Calculated properties

At the LDA level, Co3Pd (Imm2) (spins antiparallel between neighbouring (100) planes) shows a density of states within about 0.4 eV of the Fermi level of 2.072 states/eV per atom and a largest spin moment on one atom of 1.504 μB.
According to rev-vdW-DF2, LaAl3C3 (P63/mmc) has a density of states within about 0.4 eV of the Fermi level of 0.169 states/eV per atom.